Calculated properties

We ran DFT-HSE06 on langasite-type Ba3Zn3(TeO6)(PO4)2 and found that its calculated smallest direct band-gap energy Eg,dir is 5.13 eV. When interstitial H in NiAs-type PtBi [P63/mmc] is calculated with r2SCAN+rVV10, the interstitial hydrogen binding energy is -0.76 eV, the ΔV on adding one H atom is 7.8 Å3 and the change in total magnetic moment of the cell on adding one H atom is 0.00 Bohr magnetons. When α-ZrW2O8 is calculated with G0W0@r2SCAN (with r2SCAN's spin-orbit coupling added), the smallest direct bandgap in single-shot GW (G₀W₀) with spin–orbit effects is 6.06 eV and the calculated ΔEg (direct minus fundamental, SOC-corrected G0W0) is 0.09 eV. We ran PBEsol, at the ground state's structure on GdICl2 [P21/m] and found that its Ce(III) 5d level depth below EC (est.) is 0.64 eV. When Ca2Nb5O9 [P4/mmm] is calculated with DFT-r2SCAN, the average volume per atom is 12.7 A^3/atom. We ran DFT-r2SCAN on the (01-15) facet of Zr2Mn3Ir [R-3m] and found that its vacuum work function is 4.03 eV. When the (01-12) facet of Sc2In4O9 [P-3c1] is calculated with DFT-r2SCAN, the surface energy γ is 1.31 J/m². We ran DFT-r2SCAN on Mg2CdSeS2 [Cmc21] and found that its density is 3.42 g/cm³, its energy above the convex hull of competing phases is 41 meV atom⁻¹ and its cohesive energy (E_coh) is 3.49 eV per atom. We ran the Bethe-Salpeter equation (on r2SCAN's bands, from HSE06's gap) on Li5SbO5 [C2/m] (gap: HSE06) and found that its excitation energy of the lowest bright exciton (using the HSE06 band gap) is 4.32 eV. We ran DFT-r2SCAN on the (121) facet of ThTaN3 [Pnma] and found that its surface energy γ is 1.54 J/m². We ran DFT-HSE06 on Cu2HgSnTe2S2 [Fmm2] and found that its calculated smallest direct band-gap energy Eg,dir is 0.29 eV and its calculated electronic band gap Eg with SOC included is 0.21 eV. When the (100) facet of Cu3VO4 [I-42m] is calculated with HSE06, as a correction to r2SCAN+rVV10 (remark: a learned potential puts a cut that couldn't be used 0.29 J/m² lower; the crystal distorts in a learned potential), the HSE06 ionization potential is 6.80 eV and the hybrid-functional (HSE06) electron affinity at the most stable facet is 4.98 eV.